First-principles data

When an O atom (bonded to 2 In and 2 Ga; 2.35 Å from the defect) at interstitial H (charge +1; as a hydroxyl; nearest metals Ga at 2.4 Å, Zn at 2.4 Å, Zn at 2.5 Å, Zn at 2.8 Å and Ga at 2.9 Å) in non-crystalline InGaZnO₄ is calculated with LAK on r2SCAN geometries (remark: such values missed their lab check; a learned potential made the glass), the ¹⁷O NMR quadrupolar coupling parameter C_Q is 2.63 MHz.
When a C atom (in C7H6O; bonded to H, O and C, and to O of the surface) of reacted benzaldehyde (inserted into a surface Si-O bond) on amorphous SiO2 with 4.1 OH per nm² (coverage 0.69 per nm²) is calculated with r2SCAN ΔSCF on r2SCAN+rVV10 geometries (remark: its lab check passed, but had no case like this; one small patch, and a learned potential made the glass; the surface is metastable, as it has a lower form; other products may be lower), the binding energy E_b of the carbon 1s level with respect to the vacuum level of the surface without adsorbates (calibrated to one measured line) is 294.06 eV.